First-principles data

With PW91, we obtain for NiAs-type SnCu (P63/mmc) (-2% uniaxial strain along [0001]) a density of states within about 0.2 eV of the Fermi level of 0.334 states/eV per atom, a mean Fermi velocity of 11.89 10⁵ m/s, an energy relative to the unstrained cell of 3.453 meV/atom and a uniaxial stress, positive in tension of -2.647 GPa.
With GGA-PBEsol, we obtain for NiCuAl (P3m1) a density of states within about 0.2 eV of the Fermi level of 0.540 states/eV per atom, a mean Fermi velocity of 4.927 10⁵ m/s, a shear modulus (Hill average) of 59.26 GPa, a Young's modulus (Hill average) of 157.4 GPa, an elastic constant C11 of 232.6 GPa and an elastic constant C12 of 108.6 GPa.
With r²SCAN, we obtain for HfTa₂CN₂ (P3m1) (on the lattice of HfZr2CN2) a density of states within about 0.2 eV of the Fermi level of 0.412 states/eV per atom.
With PW91, we obtain for Nb₂CSn MAX phase a density of states within about 0.2 eV of the Fermi level of 0.452 states/eV per atom.